AlMe2Cl adsorbed on a free monolayer of WS2, coverage 0.72 × 10¹⁴ cm⁻², molecular state by r2SCAN+rVV10 (remark: not checked against measurements) => E$_{ads}$ (vs. ½ [AlMe2Cl]2) 0.17 eV